DFT results

Formula	Space group	Case	Functional	Remark	E_surf [J/m²]
NO2F (311)	Cmcm	-	r²SCAN+rVV10	-	0.11
Rb4Ba3Bi(CO3)4SeF3 (011)	Pmm2	-	r²SCAN+rVV10	may be polar	0.44
MgMnB4	Cmmm	(131) surface	r2SCAN	-	2.10
Ti6PbTe (221)	Pm-3	-	r²SCAN+rVV10	-	1.70
Zr2GeN4 (310)	Fd-3m	-	r2SCAN	-	1.38
ZrNb3O6	P6322	(11-23) surface	r2SCAN	-	1.57
CaY3O2N2 (001)	I4/mmm	-	r2SCAN	-	1.06
Zr3Co3CuSnBi2	Imm2	(112) surface, no spin	r²SCAN+rVV10	may be polar	1.86
HfTi2Nb4Mo (11-23)	R-3m	-	PBEsol	-	2.35
La5Zn2O2 (110)	Ima2	-	r²SCAN+rVV10	-	1.02
GdAu3O6 (21-31)	R-3	-	r2SCAN	may be polar	1.21
ZrSi	I41/amd	(001) surface	r2SCAN	-	2.10
Ca2BiMnSe4 (101)	P4/mmm	-	r²SCAN+rVV10	-	0.62
W5Mo (010)	Cmmm	-	r²SCAN+rVV10	-	3.84
Mg4Cu20CdZn15 (11-20)	R-3m	-	r2SCAN	-	1.20
TlScTe2 (10-14)	R-3m	-	r2SCAN	-	0.27